Computed values

| Formula | Symmetry | Functional | zz component of the N electric-field-gradient tensor in its principal axis system [×10²¹ V/m²] | Asymmetry parameter η of the N EFG tensor | Size of the N NMR quadrupolar coupling C_Q [MHz] | Highest N NQR frequency [MHz] |
|---|---|---|---|---|---|---|
| Ca5Zn2N (calcium zinc nitride) | Pnma | r2SCAN | 0.44 | 0.44 | 0.216 | 0.186 |